Calculated properties

crystal & space group & functional & result & lab value \\
\hline
orthorhombic TlTaS3 & Pnma, No. 62 & r2SCAN+rVV10 & net magnetization 0.00 μB per atom & - \\
monoclinic CaV2(PO4)2 & C2/c, No. 15 & derived from the RPA on the spins' coupling (on r2SCAN+U's orbitals) & energy gain of the best antiparallel spin arrangement over parallel alignment in the random phase approximation 25 meV per magnetic atom & - \\
NaCl & P63/mmc & r²SCAN & density 1.80 g/cc; energy above the convex hull of competing phases 59 meV per atom; E_coh 3.23 eV/atom & NaCl (NaCl structure, Fm-3m): cohesive energy = 3.31 eV per atom; NaCl (rock salt, Fm-3m): density = 2.17 g/cm³ \\
KCuNb3O9 & Pnc2 & r2SCAN+U & ΔE_f -2.65 eV/atom & - \\